At the r2SCAN level, YMg2Pd4In (R-3m) shows an imaginary part of the interband dielectric function at 3 eV of 7.6 and an imaginary part of the interband dielectric function at 5 eV of 5.4.
At the r2SCAN level, BaAuZn$_{2}$Al (I4mm) shows an imaginary part of the interband dielectric function at 3 eV of 5.9 and an imaginary part of the interband dielectric function at 5 eV of 5.1.
At the r2SCAN level, Au3GaSn2 (I4/mmm) shows an imaginary part of the interband dielectric function at 0.5 eV of 79, an imaginary part of the interband dielectric function at 0.75 eV of 29, an imaginary part of the interband dielectric function at 1 eV of 26, an imaginary part of the interband dielectric function at 1.25 eV of 23, an imaginary part of the interband dielectric function at 1.5 eV of 23 and an imaginary part of the interband dielectric function at 2 eV of 21.
At the r2SCAN level, SrHf4S8 (R-3m) shows an imaginary part of the interband dielectric function at 3 eV of 9.3 and an imaginary part of the interband dielectric function at 5 eV of 2.8.
According to r2SCAN, Zr4ZnSb (P4/mcc) has an imaginary part of the interband dielectric function at 3 eV of 13 and an imaginary part of the interband dielectric function at 5 eV of 8.6.
According to r2SCAN, ordered Sc$_{2}$Mg$_{0.5}$Zn$_{0.5}$Al (R$\bar{3}$m) has an imaginary part of the interband dielectric function at 0.5 eV of 29, an imaginary part of the interband dielectric function at 0.75 eV of 18, an imaginary part of the interband dielectric function at 1 eV of 15, an imaginary part of the interband dielectric function at 1.25 eV of 23, an imaginary part of the interband dielectric function at 1.5 eV of 33 and an imaginary part of the interband dielectric function at 2 eV of 23.
According to r2SCAN, ScZr$_{2}$Cu$_{2}$ (P4/mbm) has an imaginary part of the interband dielectric function at 0.5 eV of 84, an imaginary part of the interband dielectric function at 0.75 eV of 65, an imaginary part of the interband dielectric function at 1 eV of 54, an imaginary part of the interband dielectric function at 1.25 eV of 39, an imaginary part of the interband dielectric function at 1.5 eV of 20 and an imaginary part of the interband dielectric function at 2 eV of 12.
According to r²SCAN+rVV10, BaSrAuAl (R3m) has an imaginary part of the interband dielectric function at 3 eV of 2.2 and an imaginary part of the interband dielectric function at 5 eV of 3.7.
At the r2SCAN level, Mg$_{6}$Ir$_{2}$Zn (P4$_{2}$/mnm) shows an imaginary part of the interband dielectric function at 0.5 eV of 81, an imaginary part of the interband dielectric function at 0.75 eV of 80, an imaginary part of the interband dielectric function at 1 eV of 49, an imaginary part of the interband dielectric function at 1.25 eV of 29, an imaginary part of the interband dielectric function at 1.5 eV of 23 and an imaginary part of the interband dielectric function at 2 eV of 15.
At the r2SCAN level, MnCo₂AuN (P4/mmm, tetragonal) shows an imaginary part of the interband dielectric function at 3 eV of 12 and an imaginary part of the interband dielectric function at 5 eV of 11.
According to r2SCAN, LaSbO (C2/m) has an imaginary part of the interband dielectric function at 3 eV of 11 and an imaginary part of the interband dielectric function at 5 eV of 6.2.
According to r²SCAN+rVV10, La$_{6}$Se$_{5}$ (C2/m) has an imaginary part of the interband dielectric function at 0.5 eV of 78, an imaginary part of the interband dielectric function at 0.75 eV of 43, an imaginary part of the interband dielectric function at 1 eV of 21, an imaginary part of the interband dielectric function at 1.25 eV of 11, an imaginary part of the interband dielectric function at 1.5 eV of 7.5 and an imaginary part of the interband dielectric function at 2 eV of 4.7.
According to r2SCAN, HfZr3Pd12 (P4/mmm) has an imaginary part of the interband dielectric function at 0.5 eV of 5.4, an imaginary part of the interband dielectric function at 0.75 eV of 7.4, an imaginary part of the interband dielectric function at 1 eV of 13, an imaginary part of the interband dielectric function at 1.25 eV of 15, an imaginary part of the interband dielectric function at 1.5 eV of 20 and an imaginary part of the interband dielectric function at 2 eV of 36.
According to r2SCAN, Mg$_{3}$Cu$_{2}$ (P4/mbm) has an imaginary part of the interband dielectric function at 0.5 eV of 68, an imaginary part of the interband dielectric function at 0.75 eV of 73, an imaginary part of the interband dielectric function at 1 eV of 114, an imaginary part of the interband dielectric function at 1.25 eV of 44, an imaginary part of the interband dielectric function at 1.5 eV of 27 and an imaginary part of the interband dielectric function at 2 eV of 11.
According to r2SCAN, SrCa2Pd (Pnma) has an imaginary part of the interband dielectric function at 3 eV of 4.0 and an imaginary part of the interband dielectric function at 5 eV of 2.2.
According to r2SCAN, La$_{2}$NiPdZn$_{4}$ (Amm2) has an imaginary part of the interband dielectric function at 3 eV of 12 and an imaginary part of the interband dielectric function at 5 eV of 5.8.
According to r²SCAN+rVV10, BaSr$_{2}$Pd$_{2}$ (Cmc2$_{1}$) has an imaginary part of the interband dielectric function at 0.5 eV of 33, an imaginary part of the interband dielectric function at 0.75 eV of 44, an imaginary part of the interband dielectric function at 1 eV of 29, an imaginary part of the interband dielectric function at 1.25 eV of 19, an imaginary part of the interband dielectric function at 1.5 eV of 16 and an imaginary part of the interband dielectric function at 2 eV of 9.6.
At the r2SCAN level, Zn$_{2}$Ga$_{5}$Sn (Immm) shows an imaginary part of the interband dielectric function at 3 eV of 7.9 and an imaginary part of the interband dielectric function at 5 eV of 1.8.
At the r2SCAN level, Zr$_{2}$SeS$_{2}$ (C2/c) shows an imaginary part of the interband dielectric function at 0.5 eV of 27, an imaginary part of the interband dielectric function at 0.75 eV of 15, an imaginary part of the interband dielectric function at 1 eV of 7.1, an imaginary part of the interband dielectric function at 1.25 eV of 9.6, an imaginary part of the interband dielectric function at 1.5 eV of 8.5 and an imaginary part of the interband dielectric function at 2 eV of 5.7.
At the r²SCAN+rVV10 level, TlPdTe (C2/m) shows an imaginary part of the interband dielectric function at 3 eV of 12 and an imaginary part of the interband dielectric function at 5 eV of 5.9.
At the r2SCAN level, MnNiRuZn (P4mm) shows an imaginary part of the interband dielectric function at 3 eV of 17 and an imaginary part of the interband dielectric function at 5 eV of 6.9.
According to r2SCAN, Y$_{4}$MgIn$_{3}$ (I4/mmm) has an imaginary part of the interband dielectric function at 3 eV of 12 and an imaginary part of the interband dielectric function at 5 eV of 5.1.
According to r2SCAN, FeCo$_{4}$ (R$\bar{3}$m) has an imaginary part of the interband dielectric function at 0.5 eV of 71, an imaginary part of the interband dielectric function at 0.75 eV of 30, an imaginary part of the interband dielectric function at 1 eV of 16, an imaginary part of the interband dielectric function at 1.25 eV of 11, an imaginary part of the interband dielectric function at 1.5 eV of 8.8 and an imaginary part of the interband dielectric function at 2 eV of 13.
According to r2SCAN, Zr5Ge2As2 (Cmce) has an imaginary part of the interband dielectric function at 0.5 eV of 67, an imaginary part of the interband dielectric function at 0.75 eV of 48, an imaginary part of the interband dielectric function at 1 eV of 36, an imaginary part of the interband dielectric function at 1.25 eV of 28, an imaginary part of the interband dielectric function at 1.5 eV of 21 and an imaginary part of the interband dielectric function at 2 eV of 14.